Calculated properties

α-cristobalite SiO2(101) surface with 4.9 single silanol groups per nm², C atom (in a molecule with no bond to the surface; bonded to 3 H and O; one of 3 alike) of intact adsorbed SiPh(OMe)3, surface coverage 0.61 nm⁻²; r²SCAN ΔSCF on r²SCAN+rVV10 geometries (remark: its lab check passed, but had no case like this); C 1s core-electron binding energy (CEBE) from the adsorbate-free substrate's vacuum level on a scale anchored to one measured line: 292.45 eV
surface-hydroxylated m-HfO2(-111) (2.3 OH_t and 2.3 OH_br per nm²), C atom (bonded to H, C and S; one of 2 alike) of intact adsorbed thiophene, surface coverage 0.76 nm⁻²; HSE06 ΔSCF on r²SCAN+rVV10 geometries (remark: its lab check passed, but had no case like this); C 1s core-electron binding energy (CEBE) from the adsorbate-free substrate's vacuum level on a scale anchored to one measured line: 290.15 eV
bare Si(100), with buckled dimers (p(2×2)), C atom (in C2H5; bonded to 2 H and C, and to Si of the surface) of reacted GaEt3 (split into C4H10Ga (on Si) and C2H5 (on Si)), coverage 0.85 per nm²; HSE06 ΔSCF on r²SCAN+rVV10 geometries (remark: its lab check passed, but had no case like this; other products may be lower); C 1s core-electron binding energy (CEBE) from the adsorbate-free substrate's vacuum level on a scale anchored to one measured line: 289.23 eV
gaseous butylamine (BuNH2), C atom (bonded to 2 H and 2 C; C-C 1.52 Å), isolated-molecule calculation; PBEsol ΔSCF on r²SCAN+rVV10 geometries; carbon 1s ionisation energy referred to the vacuum level and calibrated against one measured line: 290.64 eV; C 1s chemical shift referenced to the carbon atom bonded to 4 H in the free CH4 molecule: -0.20 eV
bare Mo(110), C atom (bonded to H and 2 C, and to 2 Mo of the surface) of intact adsorbed hexafluoroacetylacetone (enol), coverage 0.89 per nm²; RPBE ΔSCF on r²SCAN+rVV10 geometries (remark: its lab check passed, but had no case like this); BE(C 1s) relative to the Fermi edge with single-line experimental calibration: 284.51 eV
pristine Ru(0001), C atom (bonded to 3 H and S) of intact adsorbed MeSH, surface coverage 0.99 nm⁻²; r²SCAN ΔSCF on r²SCAN+rVV10 geometries (remark: its lab check passed, but had no case like this; at best metastable, as a reacted form is lower); BE(C 1s) relative to the Fermi edge with single-line experimental calibration: 284.97 eV
Ir(111) surface with a 1/4 ML (2×2) oxygen overlayer in fcc hollow sites, C atom (bonded to 3 C and Ir) of intact adsorbed (1,3-cyclohexadiene)(methylcyclopentadienyl)iridium, surface coverage 0.98 nm⁻²; PBEsol ΔSCF on r²SCAN+rVV10 geometries (remark: its lab check passed, but had no case like this); BE(C 1s) relative to the Fermi edge with single-line experimental calibration: 285.41 eV
hydroxylated α-Al2O3 (0001) facet with bridge-bonded OH at a surface concentration of 15.3/nm², C atom (bonded to 2 H, and to O of the surface) of intact adsorbed CH2, surface coverage 0.73 nm⁻²; HSE06 ΔSCF on r²SCAN+rVV10 geometries (remark: at best metastable, as a reacted form is lower); C 1s core-electron binding energy (CEBE) from the adsorbate-free substrate's vacuum level on a scale anchored to one measured line: 288.51 eV